DFT results

- Y2ScZn2 in Immm: r2SCAN σ$_{abs}$/V for a small spherical nanoparticle in water at λ = 400–700 nm 29 μm²/μm³, σ$_{abs}$/V for a small spherical nanoparticle in water at λ = 700–1350 nm 7.5 μm²/μm³
- Ni$_{5}$Si$_{3}$ in C2/c, #15: r2SCAN σ$_{abs}$/V for a small spherical nanoparticle in water at λ = 400–700 nm 23 μm²/μm³, σ$_{abs}$/V for a small spherical nanoparticle in water at λ = 700–1350 nm 5.5 μm²/μm³
- SrCaGa$_{3}$ in Cmcm, #63: r2SCAN σ$_{abs}$/V for a small spherical nanoparticle in water at λ = 400–700 nm 20 μm²/μm³, σ$_{abs}$/V for a small spherical nanoparticle in water at λ = 700–1350 nm 6.4 μm²/μm³
- Heusler Ni$_{2}$VGa: r2SCAN σ$_{abs}$/V for a small spherical nanoparticle in water at λ = 400–700 nm 7.6 μm²/μm³, σ$_{abs}$/V for a small spherical nanoparticle in water at λ = 700–1350 nm 5.4 μm²/μm³
- Pt$_{3}$Pb$_{2}$Se$_{2}$ in Cmcm, #63: r2SCAN σ$_{abs}$/V for a small spherical nanoparticle in water at λ = 400–700 nm 13 μm²/μm³, σ$_{abs}$/V for a small spherical nanoparticle in water at λ = 700–1350 nm 5.2 μm²/μm³
- ScHfRh2 in P4/mmm: r2SCAN σ$_{abs}$/V for a small spherical nanoparticle in water at λ = 400–700 nm 19 μm²/μm³, σ$_{abs}$/V for a small spherical nanoparticle in water at λ = 700–1350 nm 8.5 μm²/μm³
- SnBiSb$_{2}$ in R-3m, #166: r2SCAN+rVV10 σ$_{abs}$/V for a small spherical nanoparticle in water at λ = 400–700 nm 3.3 μm²/μm³, σ$_{abs}$/V for a small spherical nanoparticle in water at λ = 700–1350 nm 0.99 μm²/μm³
- DyNiAl$_{4}$ in Cmcm, #63: r2SCAN σ$_{abs}$/V for a small spherical nanoparticle in water at λ = 400–700 nm 12 μm²/μm³, σ$_{abs}$/V for a small spherical nanoparticle in water at λ = 700–1350 nm 4.7 μm²/μm³
- FeRu3Si2 in P4/mmm: r2SCAN σ$_{abs}$/V for a small spherical nanoparticle in water at λ = 400–700 nm 11 μm²/μm³, σ$_{abs}$/V for a small spherical nanoparticle in water at λ = 700–1350 nm 6.2 μm²/μm³
- CaY$_{2}$Cu$_{6}$ in P6/mmm, #191: r2SCAN σ$_{abs}$/V for a small spherical nanoparticle in water at λ = 400–700 nm 26 μm²/μm³, σ$_{abs}$/V for a small spherical nanoparticle in water at λ = 700–1350 nm 4.4 μm²/μm³
- Ni$_{3}$Zn$_{5}$ in Cmmm, #65: r2SCAN σ$_{abs}$/V for a small spherical nanoparticle in water at λ = 400–700 nm 18 μm²/μm³, σ$_{abs}$/V for a small spherical nanoparticle in water at λ = 700–1350 nm 5.4 μm²/μm³
- La$_{4}$Bi$_{2}$PS in Imma, #74: r2SCAN+rVV10 σ$_{abs}$/V for a small spherical nanoparticle in water at λ = 400–700 nm 11 μm²/μm³, σ$_{abs}$/V for a small spherical nanoparticle in water at λ = 700–1350 nm 5.5 μm²/μm³
- Na$_{2}$PdAuIn$_{4}$ in Amm2, #38: r2SCAN σ$_{abs}$/V for a small spherical nanoparticle in water at λ = 400–700 nm 19 μm²/μm³, σ$_{abs}$/V for a small spherical nanoparticle in water at λ = 700–1350 nm 4.7 μm²/μm³
- Zr4AuZn5 in C2/m: r2SCAN σ$_{abs}$/V for a small spherical nanoparticle in water at λ = 400–700 nm 17 μm²/μm³, σ$_{abs}$/V for a small spherical nanoparticle in water at λ = 700–1350 nm 6.0 μm²/μm³
- SrCa2YbSb2O in I4mm: r2SCAN+rVV10 σ$_{abs}$/V for a small spherical nanoparticle in water at λ = 400–700 nm 5.3 μm²/μm³, σ$_{abs}$/V for a small spherical nanoparticle in water at λ = 700–1350 nm 2.5 μm²/μm³
- Mg$_{2}$Ir$_{5}$AlP$_{2}$ in P4/mbm, #127: r2SCAN σ$_{abs}$/V for a small spherical nanoparticle in water at λ = 400–700 nm 19 μm²/μm³, σ$_{abs}$/V for a small spherical nanoparticle in water at λ = 700–1350 nm 5.2 μm²/μm³
- Ca$_{4}$In$_{2}$Al in R-3m, #166: r2SCAN σ$_{abs}$/V for a small spherical nanoparticle in water at λ = 400–700 nm 26 μm²/μm³, σ$_{abs}$/V for a small spherical nanoparticle in water at λ = 700–1350 nm 5.6 μm²/μm³
- MnCoRuGa in F-43m, #216: r2SCAN σ$_{abs}$/V for a small spherical nanoparticle in water at λ = 400–700 nm 9.2 μm²/μm³, σ$_{abs}$/V for a small spherical nanoparticle in water at λ = 700–1350 nm 4.2 μm²/μm³
- Ba$_{3}$PtAu in Cmmm, #65: r2SCAN σ$_{abs}$/V for a small spherical nanoparticle in water at λ = 400–700 nm 32 μm²/μm³, σ$_{abs}$/V for a small spherical nanoparticle in water at λ = 700–1350 nm 9.5 μm²/μm³
- Co2FeSi in Fm-3m: r2SCAN σ$_{abs}$/V for a small spherical nanoparticle in water at λ = 400–700 nm 12 μm²/μm³, σ$_{abs}$/V for a small spherical nanoparticle in water at λ = 700–1350 nm 9.0 μm²/μm³
- ScPd3Au3 in R-3: r2SCAN σ$_{abs}$/V for a small spherical nanoparticle in water at λ = 400–700 nm 15 μm²/μm³, σ$_{abs}$/V for a small spherical nanoparticle in water at λ = 700–1350 nm 5.4 μm²/μm³
- Ta$_{2}$Si in Pnma, #62: r2SCAN σ$_{abs}$/V for a small spherical nanoparticle in water at λ = 400–700 nm 12 μm²/μm³, σ$_{abs}$/V for a small spherical nanoparticle in water at λ = 700–1350 nm 4.4 μm²/μm³
- Ti$_{5}$Mn$_{2}$Ga in I4/mmm, #139: r2SCAN σ$_{abs}$/V for a small spherical nanoparticle in water at λ = 400–700 nm 10 μm²/μm³, σ$_{abs}$/V for a small spherical nanoparticle in water at λ = 700–1350 nm 3.4 μm²/μm³
- Ba$_{2}$Pd$_{3}$ZnGa$_{4}$ in P-4m2, #115: r2SCAN σ$_{abs}$/V for a small spherical nanoparticle in water at λ = 400–700 nm 28 μm²/μm³, σ$_{abs}$/V for a small spherical nanoparticle in water at λ = 700–1350 nm 4.9 μm²/μm³